DFT results

With r2SCAN+rVV10, we obtain for the ligand transfer Cl* + Hhfac → hfac* + HCl, which hands hfac to a top Hf atom (originally bonded to 4 O and 3 Cl) on chlorinated (-111) facet of m-HfO2 carrying 9.2 Cl per square nanometre (simulation cell with a 1.31 nm² cross-section parallel to the surface) (remark: includes the strain of a crowded layer; the saddle may be that of another motion) a zero-point correction to the activation barrier from the adsorbed state of -0.11 eV and a zero-point energy correction to the transition-state energy, relative to the separated reactants of -0.09 eV.

Calculations on LaPtGa [Pnma] (after r2SCAN structural relaxation, unit cell with b < a < c) with r2SCAN + Boltzmann transport with a constant relaxation time (remark: this method missed its lab check on Hall coefficients for a constant mean free path; the mean Hall coefficient's sign depends on the scattering that is assumed) yield a low-field Hall coefficient R0 for H ∥ a at T = 295 K of 3.77 ×10⁻¹⁰ m³/C, an initial slope dρ_H/dB of the ordinary Hall resistivity for B ∥ b at 295 K (negative if electron-like) of -2.36 ×10⁻¹⁰ m³/C, a 295 K low-field ordinary Hall coefficient (B along c, electrons negative, holes positive) of 3.26 ×10⁻¹⁰ m³/C and a low-field ordinary Hall constant at 295 K, averaged over field directions (positive if hole-like) of 1.55 ×10⁻¹⁰ m³/C.